DFT results

We ran DFT (LDA) on CsK3Cl4 (Im-3m) and found that its me* is 0.39 mₑ.

When Al8AsPSb6 (Amm2) is calculated with DFT (r2SCAN), the me* is 0.24 mₑ.

When a 2D form of WTeS (C2/m) (1 layer thick) is calculated with vdW-DF2, the me* is 0.36 mₑ.

When a sheet of ZrNBr (Pmmn) (3 layers) is calculated with r2SCAN+D3(BJ), the me* is 0.34 mₑ.

We ran RPBE on CsRbPt3S4 (Fmm2) (remark: doubtful: it relaxed to a cell whose proportions differ from the given one's by over 8%) and found that its me* is 1.18 mₑ.

We ran rev-vdW-DF2 on HfBr4 (P2/c) (remark: doubtful) and found that its me* is 2.41 mₑ.

We ran DFT (PBEsol) on BN (P-6m2) and found that its me* is 0.83 mₑ.

When ZrSn2GeO8 (I-4) is calculated with DFT (LDA), the me* is 0.29 mₑ.

When Ba3CaZn2N4 (Amm2) is calculated with DFT (PBE), the me* is 0.76 mₑ.

When a 2D form of InSe (R3m) (1 layer thick) is calculated with PBE+D3(BJ), the me* is 0.18 mₑ.

When SnGe3SeSTe2 (Pm) is calculated with DFT (PBEsol), the me* is 0.38 mₑ.

We ran PBE+D3(BJ) on Bi2Sc2S3Te3 (Cm) and found that its me* is 0.50 mₑ.

We ran DFT (PBE) on CsRbH4P2O8 (Pm) and found that its me* is 0.50 mₑ.

We ran DFT (LDA) on SnPtS3Se (Pm) and found that its me* is 0.67 mₑ.

We ran RPBE+D3 on LiBiCl4 (C2/m) and found that its me* is 0.81 mₑ.

We ran DFT (PBEsol) on InGa2AsP2 (Cc) and found that its me* is 0.06 mₑ.

We ran r2SCAN+rVV10 on Sn2Pb5GeTe2Se6 (Cm) (remark: doubtful) and found that its me* is 0.21 mₑ.

We ran vdW-DF-C09 on Cd6Se3Te2S (Cm) and found that its me* is 0.06 mₑ.

We ran optB86b-vdW on Tl2SeS (Ima2) and found that its me* is 0.25 mₑ.

When Pb4SnSe4Te (R3m) is calculated with vdW-DF2, the me* is 0.13 mₑ.

When Hf3Si3N8 (R3) is calculated with DFT (PBEsol), the me* is 0.99 mₑ.

When ZnCdP2O6 (R3) is calculated with PBE+D3, the me* is 1.10 mₑ.

When SnHf2SiO8 (Pm) is calculated with DFT (PBEsol), the me* is 0.43 mₑ.

We ran DFT (PBE) on WMoTe4 (C2/m) (remark: doubtful) and found that its me* is 0.42 mₑ.

We ran DFT (PBEsol) on Mg2Zn2SeTe3 (Pm) and found that its me* is 0.11 mₑ.

We ran PBE+D3(BJ) on WMoS2Se2 (Pm) (remark: doubtful) and found that its me* is 0.78 mₑ.

When Mg3ZnSnSiO8 (R3m) is calculated with DFT (PBEsol), the me* is 0.30 mₑ.

When ilmenite-type ZnSnO3 (R-3) is calculated with DFT (PBEsol), the me* is 0.19 mₑ.

When Be2Zn4Te3Se3 (Cm) is calculated with DFT (PBEsol), the me* is 0.15 mₑ.

We ran DFT (LDA) on SrPbHfTiO6 (I-4) and found that its me* is 0.78 mₑ.

When a sheet of Ga2SeS (C2/m) (1 layer) is calculated with DFT (LDA), the me* is 0.17 mₑ.

When Tl3Cl2I (P-6m2) is calculated with DFT (PBEsol), the me* is 0.26 mₑ.